First-principles data

- GeSeS (space group #14): HSE06 calculated Eg 2.6 eV